Computed values

crystal & case & theory & greatest force pulling the MoS back [eV/Å] & rise of the MoS at the greatest force [Å] & angle of its flight from the normal (as the MoS comes clear) [degrees] & kinetic energy of its lateral motion (as the MoS comes clear) [eV] & kinetic energy of its rotation and vibration (as the MoS comes clear) [eV] & kinetic energy of the slab (as the MoS comes clear) [eV] \\
\hline
S/Mo(100) at a coverage of 7.6 atoms/nm² & recoil ejection of MoS from the surface, outward-normal kick to the whole MoS group incl. shared ligands, 9 Mo-Mo, 3 Mo-S and 4 S-Mo bonds to the surface, Mo 1.25 Å below the highest atom, 0.79 nm² cell, 0 K, single trajectory at 10.25 eV recoil & r2SCAN molecular dynamics & 5.12 & 0.810 & 0 & 0.00 & 0.23 & 1.04 \\